DFT results

- reaction Al(N(CH3)2)(hfac)* → Al(N(CH3)2)* + hfac* on Al/Cu-terminated η2-CuAl(001) (axes b < c < a), hfac: hexafluoroacetylacetonate: rev-vdW-DF2 (remark: the barrier may be too low, as DFT didn't follow the whole path) Al-O separation at the saddle point for the dissociating bond 4.01 angstrom, absolute value of the transition-state imaginary frequency, frozen slab 36 cm^-1, net atomic Bader charges summed over the adsorbate in the transition state -2.38 e, ZPE correction to E_a,fwd -0.06 eV
- reaction Al(dmap)I* → AlI* + dmap* on Al-terminated NiAl(100), dmap: 1-dimethylamino-2-propoxide: rev-vdW-DF2 (remark: the barrier may be far too high, as the path may not begin at the reactant's lowest pose; DFT didn't follow the whole path) Al-O separation at the saddle point for the dissociating bond 2.61 angstrom, absolute value of the transition-state imaginary frequency, frozen slab 125 cm^-1, net atomic Bader charges summed over the adsorbate in the transition state -1.40 e, ZPE correction to E_a,fwd -0.03 eV